Simulation summary

1. monolayer MoS2 capped with amorphous HfO2, Mo atom (bonded to 6 S at 2.39 to 2.40 Å; 3.1 Å into the monolayer MoS2 from the interface) in a stack: HSE06 on HSE06+D3(BJ) geometries (remark: one small model of the interface) IAO atomic charge of molybdenum in the electronic ground state 0.41 e
2. monolayer MoS2 capped with amorphous Al2O3, Mo atom (bonded to 6 S at 2.39 Å; 3.1 Å into the monolayer MoS2 from the interface) in a stack: HSE06 on HSE06+D3(BJ) geometries (remark: one small model of the interface) IAO atomic charge of molybdenum in the electronic ground state 0.41 e